Crystal & Symmetry & Method & Volume [Å³/atom] \\
\hline
GaRh$_2$Hf & Immm, orthorhombic & PET-MAD-S 1.6 (machine-learned potential) & 15 \\
Ag3AuC4N4S4 & Pm & HSE06 & 22 \\